First-principles data

Within HSE, F₆OsZn (R3̄) is found to have a maximum local spin moment of 1.700 μB.
Within r²SCAN, a selenium dopant on a bromine site (Se_Br) (5-fold site) in BeBr₃Cs (C2/m) (1 in 24) is found to have a total spin magnetic moment of the cell of 1 μB and a maximum local spin moment of 0.440 μB.
Within HSE06+D3(BJ), a sheet of In3GaSe3S (Pm) (2 layers) is found to have an effective mass of electrons of 0.17 m0.
A phosphorus dopant on a sulfur site (P_S) in S₂Sn (C2/m) (1 in 24) was studied in r2SCAN+D3(BJ), where its cell parameter a equals 10.62 Å, its unit-cell edge length b equals 6.454 Å, its c-axis lattice parameter equals 6.250 Å, its avg. dopant–NN distance (2 neighbors) equals 2.518 Å and its change in average atomic volume equals -0.313 %.